DFT results

compound  case  theory  remark  result
amorphous Al2O3 with 7.2 OH per nm², carrying the product of MoF6 → MoF5* + F* (with one of the surface's O pulled off it and onto the Mo in the product's settled form, so that the unit has no bond to the surface)  reaction MoOF5* + H2 → MoHF5(OH)*, 1.11 nm² cell  r2SCAN+rVV10  one patch of a glass that a learned potential made; the precursor's own reaction is doubtful; the slab has a lower form  dTS(H–O) of the bond formed in the reaction 1.24 Å; dTS(Mo–H) of the bond formed in the reaction 1.84 Å; H-H separation in the transition state, bond broken in the reaction 1.03 Å; lower limit of the transition-state imaginary frequency 1559 cm⁻¹
hydroxylated α-cristobalite SiO2(101) (4.9 single silanols/nm²)  reaction O-H* + RuO4 → O-RuO3(OH)*, 1.63 nm² cell  r2SCAN+rVV10  -  dTS(H–O) of the bond formed in the reaction 1.10 Å; dTS(Ru–O) of the bond formed in the reaction 2.28 Å; O–H separation at the saddle point for the bond that breaks 1.36 Å; lower limit of the transition-state imaginary frequency 820 cm⁻¹; ZPE(TS) − ZPE(separated reactants) -0.08 eV
a-Si3N4 slab terminated by NH2 (4.3 nm⁻²) and NH (4.3 nm⁻²)  reaction C5H9O2* + H2O → tBuCOOH + OH* at a full inhibitor layer of pivalic acid (bound by tBuCOOH + NH2* → C5H9O2* + NH3; 3.4 per nm²), 1.16 nm² cell  r2SCAN+rVV10  one patch of a glass that a learned potential made; the slab has a lower form  dTS(H–O) of the bond formed in the reaction 1.18 Å; dTS(O–Si) of the bond formed in the reaction 1.80 Å; O–H separation at the saddle point for the bond that breaks 1.22 Å; O–Si separation at the saddle point for the bond that breaks 1.84 Å; lower limit of the transition-state imaginary frequency 357 cm⁻¹; ZPE(TS) − ZPE(separated reactants) 0.06 eV
amorphous HfO2 surface with an OH density of 6.7 nm⁻²  reaction C2H5O* + H2O → EtOH + OH* at a full inhibitor layer of ethanol (bound by EtOH + OH* → C2H5O* + H2O; 5.9 per nm²), 1.19 nm² cell  r2SCAN+rVV10  one patch of a glass that a learned potential made; the reference surface relaxed to a lower form  dTS(H–O) of the bond formed in the reaction 1.15 Å; dTS(O–Hf) of the bond formed in the reaction 2.22 Å; O–H separation at the saddle point for the bond that breaks 1.29 Å; O–Hf separation at the saddle point for the bond that breaks 2.21 Å; lower limit of the transition-state imaginary frequency 707 cm⁻¹; ZPE(TS) − ZPE(separated reactants) 0.00 eV
clean (111) facet of Cu  reaction C5H7O2* + H2 → Hacac + H* at a full inhibitor layer of acetylacetone (enol) (bound by Hacac → C5H7O2* + ½ H2; 2.7 per nm²), 1.48 nm² cell  r2SCAN+rVV10  -  dTS(H–O) of the bond formed in the reaction 1.26 Å; H-H separation in the transition state, bond broken in the reaction 0.99 Å; O-Cu interatomic distance at the TS geometry (min. of 4 bonds broken in the reaction) 2.02 Å; longest oxygen–copper distance in the transition state among the 4 such bonds broken in the reaction 3.10 Å; lower limit of the transition-state imaginary frequency 923 cm⁻¹; ZPE(TS) − ZPE(separated reactants) 0.07 eV
clean (110) facet of Mo  reaction C4H10O3P* + H2O → BuPO3H2 + OH* at a full inhibitor layer of butylphosphonic acid (bound by BuPO3H2 → PC4H10O3* + ½ H2; 5.9 per nm²), 1.54 nm² cell  r2SCAN+rVV10  -  dTS(H–O) of the bond formed in the reaction 0.98 Å; O–H separation at the saddle point for the bond that breaks 2.37 Å; O-Mo interatomic distance at the TS geometry (min. of 3 bonds broken in the reaction) 2.27 Å; longest oxygen–molybdenum distance in the transition state among the 3 such bonds broken in the reaction 3.23 Å; lower limit of the transition-state imaginary frequency 219 cm⁻¹; ZPE(TS) − ZPE(separated reactants) 0.08 eV
W native oxide, modeled as a-WO3 with 4.1 OH/nm²  reaction H2 → H* + H*, 1.46 nm² cell  r2SCAN+rVV10  one patch of a glass that a learned potential made  dTS(H–O) of the bond formed in the reaction 1.17 Å; dTS(H–W) of the bond formed in the reaction 1.90 Å; H-H separation in the transition state, bond broken in the reaction 1.07 Å; lower limit of the transition-state imaginary frequency 1193 cm⁻¹
Cu2O(100) with 5.6 bridging OH per nm² (a model of copper's native oxide)  reaction C4H12NOSi* + H2 → C4H13NOSi + H* at a full inhibitor layer of bis(dimethylamino)dimethylsilane (bound by SiMe2(NMe2)2 + H* → SiC4H12N* + C2H7N; 1.4 per nm²), 1.43 nm² cell  r2SCAN+rVV10  -  dTS(H–O) of the bond formed in the reaction 1.41 Å; dTS(H–Cu) of the bond formed in the reaction 1.55 Å; H-H separation in the transition state, bond broken in the reaction 0.93 Å; shorter of the two scissile oxygen–copper bond distances at the transition state 1.85 Å; longer of the two scissile O–Cu bond lengths in the TS geometry 2.83 Å; lower limit of the transition-state imaginary frequency 389 cm⁻¹